DFT results

compound; system; functional; remark; result
bare W(110); "reaction [C2H3O2]* + AlMe2(OiPr) → Me* + [C2H3O2]AlMe(OiPr)* (AlMe2(OiPr) = isopropoxodimethylaluminium) at a full inhibitor layer of acetic acid (bound by AcOH → C2H3O2* + ½ H2; 7.4 per nm²), less one molecule per cell,, 1.48 nm² cell"; r²SCAN+rVV10; -; "net Bader charge of the reacting W atom at the TS 0.10 e; net Bader charge of the reacting O atom at the TS -1.34 e; net Bader charge of the reacting Al atom at the TS 2.52 e; net Bader charge of the reacting C atom at the TS -0.57 e"
Cu(111) (clean surface); ordered monolayer of the phosphonic acid C18H39O3P (R-PO(OH)2 → RPO3H* + ½ H2, R = octadecyl), 4.55 molecules per nm², 1 per cell; optB88-vdW on rev-vdW-DF2 geometries; not checked against measurements; ΔE_rxn per molecule (vs uncoated surface + gas, negative if favourable) -3.50 eV